DFT results

Compound  Space group  Theory  Result
Hf3Cu2Al7  R-3m  DFT-r2SCAN  bare conduction-electron plasma energy Ep 3.13 eV; smallest principal Drude plasma energy ħω_p 2.77 eV; lowest plasmon excitation energy 16.73 eV; solar-weighted absorptance of an optically thick sample 40 %; visible light transmission (VLT) through a 10 nm film 16 %; width of the photon-energy range with hyperbolic dispersion 0.00 eV
tribarium diantimonide  I-42d  r2SCAN+rVV10  atomic volume 43 Å3/atom
La3ScS6  Pnnm  DFT-r2SCAN  B/G 2.00; longitudinal wave velocity 5.24 km/s; transverse sound velocity 2.87 km/s; vm 3.20 km/s; T_Debye 332 K; minimum lattice thermal conductivity 0.74 W m⁻¹ K⁻¹
Ti-Mn compound TiMn3  C2/m  DFT-r2SCAN  ħω_p 1.21 eV; rms band velocity at the Fermi level 1.18 ×10⁵ m/s; ρ0λ product 43.2 ×10⁻¹⁶ Ω m²; plasma frequency along the direction where it is lowest 1.00 eV; ωp,max 1.33 eV; ρλ product along the best axis 33.9 ×10⁻¹⁶ Ω m²
La-Pd-Sn compound La3Pd2Sn3  Cmcm  DFT-r2SCAN  NN Pd–Sn separation 2.72 Å; NN La–Pd separation 3.30 Å; NN La–Sn separation 3.30 Å
Sr5La5CuNi4O20  P1  r2SCAN+U  on-site magnetic moment m_Cu -0.86 Bohr magnetons
SrMoO3(SeO3)  P-1  r2SCAN shifted to the HSE06 gap  static index of refraction (electronic only) 2.03; clamped-ion dielectric permittivity ε(∞) 4.10; real refractive index (589 nm) 2.09; double refraction at long wavelengths 0.128; double refraction for 589 nm light 0.154; V-number 22
PbCH5SBr3  Pm  DFT-r2SCAN  electron density-of-states effective mass 0.59 mₑ; electron effective density of states (Nc) at 300 K 1.1e+19 cm⁻³; CB1–CB2 separation 0.01 eV; hole effective mass 0.24 mₑ; hole DOS mass mdh 0.23 mₑ; NV (300 K) 2.9e+18 cm⁻³